DFT results

| Compound | System | Theory | Remark | In 3d core-level binding energy shift relative to the In average in the defect-free film [eV] |
|---|---|---|---|---|
| amorphous InGaZnO4 | In atom (with a share of the trapped electrons; neighbours O at 2.10, 2.23, 2.25, 2.36 and 2.44 Å; nearest metal In at 2.79 Å; 5.1 Å from the defect) at interstitial H (charge -1; as a hydroxyl; nearest metals Zn at 2.4 Å, Ga at 2.5 Å, Ga at 2.5 Å, In at 2.7 Å and Zn at 3.2 Å) | r2SCAN ΔSCF | not checked against measurements; a learned potential made the glass; metals trap two of the electrons, and in HSE06 such forms are almost never as stable as charge +1; includes a lasting rearrangement of the glass; without the cell's charged background, about 0.2 eV higher per unit of positive charge | -0.36 |